Computed values

According to r²SCAN, monoclinic Cu4Na2K2Te3Se (Cm) has a mean electron effective mass of 0.13 electron masses.
At the WC level, monoclinic Zn2Be2STe3 (Pm) shows a mean electron effective mass of 0.18 electron masses.
At the r2SCAN-L level, orthorhombic HgMg3S4 (Cmmm) shows a mean electron effective mass of 0.28 electron masses.
According to r2SCAN+rVV10, MgCd3SSe3 (R3m) has a mean electron effective mass of 0.14 electron masses.
At the HSE level, triclinic HgAgCuGeS3Te (P1) shows a mean electron effective mass of 0.12 electron masses.
At the DFT-LDA level, rhombohedral AuCa2O2Br (R-3m) shows a mean electron effective mass of 0.53 electron masses.
At the PBEsol+D3(BJ) level, orthorhombic Zn4S2SeTe (Amm2) shows a mean electron effective mass of 0.13 electron masses.
According to r²SCAN, rhombohedral Cd4SnSeTe4 (R3m) has a mean electron effective mass of 0.33 electron masses.